DFT results

HSE06 run on monoclinic (P21/c) ZrO2 with Sc on 6.25% of the cation sites and F on 3.12% of the anion sites, stress-free, one quasi-random Zr30Sc2O62F2 cell finished: average clamped static dielectric constant = 18.8, lowest principal static dielectric constant at constant strain = 16.1, middle principal static relative permittivity at fixed strain = 19.6, highest principal static relative permittivity at constant strain = 20.8
B2GP-PLYP-D3(BJ)//ωB97X-D3(BJ) run on gas-phase dissociative ionization e⁻ + HfCp2F2 → HfCp2F + F⁺ + 2 e⁻ (remark: not checked against measurements) finished: thermochemical threshold at 0 K = 23.64 eV